Calculated properties

1. Hf3Co3Ge2Si in No. 174: LAK D(E) averaged from about 0.2 eV below to about 0.2 eV above EF 0.346 states/eV per atom, spin polarization near EF -35.74 %, largest on-site spin moment 1.342 μB
2. CuAlTi2O6 in No. 146, -2.25% (0001) biaxial strain, out-of-plane dimension fixed: DFT-r2SCAN (remark: doubtful: two programs disagree under PBEsol) harmonic average of the effective mass of holes over crystal directions 4.077 m0